KLi2PS4 [I-42m], neutral S-on-P antisite, 32-atom cell by r²SCAN → total spin magnetic moment of the cell 0.998 Bohr magnetons, highest spin magnetic moment among all atomic sites 0.123 Bohr magnetons
K4SnTe4 [P-43m], As substituting for Te, 25% As by LDA → total spin magnetic moment of the cell 1 Bohr magnetons, highest spin magnetic moment among all atomic sites 0.781 Bohr magnetons
cubic SrTiO3 [Pm-3m], Bi replacing Ti, 1 in every 8 substituted by LAK (remark: doubtful) → total spin magnetic moment of the cell 0.408 Bohr magnetons, highest spin magnetic moment among all atomic sites 0.082 Bohr magnetons
cubic perovskite CsMgF3, In replacing Mg, with 12.5% indium by PBE → total spin magnetic moment of the cell 0.999 Bohr magnetons, highest spin magnetic moment among all atomic sites 0.479 Bohr magnetons
tungsten molybdenum germanide (WMo2Ge6) [C222], neutral Mo on the Ge site (next to 5 Ge, 2 Mo and 3 W), 36 atoms/cell by PBE → total spin magnetic moment of the cell 0.008 Bohr magnetons, highest spin magnetic moment among all atomic sites 0.003 Bohr magnetons
AuBr [P42/ncm], Cd substituting for Au, under +1.2% of biaxial strain in the (001) plane, 6.25% Cd by PBE+D3 (remark: doubtful) → total spin magnetic moment of the cell 0.000 Bohr magnetons, highest spin magnetic moment among all atomic sites 0.000 Bohr magnetons
MnBiSbTe4, Sn substituting for Sb in a sheet, 1 in 4 by PBE → total spin magnetic moment of the cell 19 Bohr magnetons, highest spin magnetic moment among all atomic sites 4.389 Bohr magnetons
indium gallium aluminum selenide (InGa5Al2Se8) [P3m1], Cl replacing Se (site 2 of 8), with 4.17% chlorine by PBE+D3(BJ) (remark: doubtful) → total spin magnetic moment of the cell 0.499 Bohr magnetons, highest spin magnetic moment among all atomic sites 0.029 Bohr magnetons
InAs [P3m1], O substituting for As, 1 in 18 by HSE06 (remark: doubtful) → total spin magnetic moment of the cell 1 Bohr magnetons
calcite-type GaBO3 [R-3c], Zn replacing B, 1 in every 8 substituted by PBEsol → total spin magnetic moment of the cell 1 Bohr magnetons, highest spin magnetic moment among all atomic sites 0.176 Bohr magnetons
aluminum indium oxide (AlInO3) [R3c], neutral vacancy on the Al sublattice, 40 atoms/cell by PBE → total spin magnetic moment of the cell 3 Bohr magnetons, highest spin magnetic moment among all atomic sites 0.315 Bohr magnetons
lutetium tantalum niobium oxide (Lu2TaNbO8) [P2], neutral Ta on the Lu site (site 1 of 2), 24 atoms/cell by mBJ → total spin magnetic moment of the cell 2 Bohr magnetons, highest spin magnetic moment among all atomic sites 0.807 Bohr magnetons